compound & space group & system & method & remark & result \\
\hline
TaTi2IrO8 & No. 47 & - & PET-OMat-S (machine-learned potential) & - & bulk elastic modulus 229 GPa \\
Mg2CrB6 & No. 191 & - & r2SCAN & - & net spin moment 0.25 μB/atom \\
VNi3Te8 & - & sheet & LDA & not the ground state & net spin moment 0.04 μB/atom \\
PbRuSe4 & No. 65 & - & MACE-MPA-0 (machine-learned potential) & - & largest normal-mode wavenumber at the simulation cell's Brillouin-zone center 195.8 cm⁻¹ \\
ScVBr6 & No. 162 & - & optB88-vdW & - & net spin moment 0.25 μB/atom \\
KAlSTe & Pmm2 & - & PBEsol & - & DOS near EF (about ±0.2 eV) 0.043 states/eV per atom \\
MnAs2O4 & No. 135 & - & PBEsol & not the ground state & net spin moment 0.71 μB/atom \\
Ni3Ag3Sn2 & No. 160 & - & RPBE & - & DOS near EF (about ±0.2 eV) 0.548 states/eV per atom \\